formula, symmetry, system, functional, remark, result
layered perovskite Sr2RuO4, I4/mmm, -, r²SCAN, -, energy required to liberate one O2 molecule 4.53 eV per molecule; first-step weight loss due to O2 release 4.7 %
RbSn4O8, "I4/m, #87", -, r²SCAN, the crystal is unstable, energy required to liberate one O2 molecule 3.85 eV per molecule
Sr2GaIrO6, "C2/m, #12", -, r²SCAN, the crystal is unstable, energy required to liberate one O2 molecule 1.12 eV per molecule
BaRu2O8, C2/m, -, r²SCAN, the crystal is unstable, energy required to liberate one O2 molecule -1.04 eV per molecule
Sr4Ir6O19, "I23, #197", -, r²SCAN, -, energy required to liberate one O2 molecule 0.99 eV per molecule; first-step weight loss due to O2 release 0.9 %
Ni3Ga2TiO8, "R-3m, #166", -, r²SCAN, the crystal is unstable, energy required to liberate one O2 molecule 4.51 eV per molecule
murdochite-type Ni6MnO8, Fm-3m, species: O2, r²SCAN+U, -, energy required to liberate one O2 molecule 3.21 eV per molecule; first-step weight loss due to O2 release 2.2 %
NiZr(BO3)2, "R-3, #148", -, r²SCAN+U, the crystal is unstable, energy required to liberate one O2 molecule 4.75 eV per molecule